BaHgSe$_2$ (space group Cmc2$_1$) / r²SCAN with independent particles and vdW-DF-cx's gap, at long wavelengths / static birefringence Δn (IPA): 0.083 / zero-frequency IPA refractive index n(0): 2.98
Sc2Cr3O12 (space group Pbcn) / r²SCAN / calculated density: 2.64 g cm⁻³ / ΔE vs. competing phases: -97 meV/atom / crystal binding energy relative to isolated atoms: 5.51 eV/atom
Li$_2$N$_3$ScZr (space group R3m) / HSE06 / calculated direct gap E$_g$^dir: 3.05 eV
Be$_3$Ge$_2$MgO$_8$ (space group P3) / r²SCAN+rVV10 / E$_f$: -2.35 eV/atom
GeN$_2$Ti$_3$ (space group R3m) / r²SCAN / intrinsic (phonon-limited) resistivity along the easy transport direction at 300 K: 45.25 μΩ-cm / ratio of the largest to the smallest principal resistivity: 1.22 / phonon contribution to the resistivity at 77 K (Ziman formula, r2SCAN meta-GGA): 3.76 μΩ-cm / r2SCAN relative temperature coefficient of the electron-phonon resistivity, d(ln ρ)/dT, at 300 K: 0.44 % per K / r2SCAN Drude scattering time τ at 300 K: 9.2 fs / plasma energy ħω_p (r2SCAN): 3.33 eV
AlNb$_{12}$Sb$_2$Si (111) surface (space group Fm$\bar{3}$) / PBEsol / surface energy γ: 2.23 J m⁻²
Li7F (space group R-3m) / r²SCAN+rVV10 / net magnetization: 0.00 μ_B/atom
Zr4PSBr4 (space group Pm) / LDA / net magnetization: 0.00 μ_B/atom
Ag$_3$BaCuS$_3$ (space group Cmcm) / r²SCAN / calculated density: 6.00 g cm⁻³ / ΔE vs. competing phases: -12 meV/atom / crystal binding energy relative to isolated atoms: 3.67 eV/atom
Co$_2$O$_6$Te (space group P$\bar{3}$1m) / r²SCAN+U / E$_f$: -1.11 eV/atom
Pt$_2$Th (space group P6/mmm) / PBE / calculated density: 15.59 g cm⁻³ / ΔE vs. competing phases: 239 meV/atom / crystal binding energy relative to isolated atoms: 6.78 eV/atom / N(E$_F$): 1.20 per eV per atom
PbZnF6 (space group R-3) / r²SCAN, with polar phonons by Feynman's polaron / Fröhlich polaron mass for electrons: 1.463 m₀